First-principles data

We ran HSE06 on r2SCAN geometries on the (110) antiphase boundary in cubic AlSb [F-43m] (2% biaxial tensile strain in the plane, periodic repeat of 30 Å) (remark: not checked against measurements) and found that its computed decrease in band gap is 0.276 eV, its valence-band offset relative to the perfect crystal (positive when the edge is higher) is 0.226 eV, its ΔEc relative to the perfect crystal (positive = higher in energy) is -0.050 eV and its computed band gap of the unfaulted crystal is 1.556 eV.
We ran r²SCAN on the stacking fault denoted (2,3) in Zhdanov's notation, lying in the (0001) plane of hexagonal SiC [P63mc] (6H, Zhdanov sequence towards the Si face, periodic images of the fault 43 Å apart) (remark: not checked against measurements) and found that its computed decrease in band gap is 0.027 eV, its valence-band offset relative to the perfect crystal (positive when the edge is higher) is 0.004 eV and its ΔEc relative to the perfect crystal (positive = higher in energy) is -0.023 eV.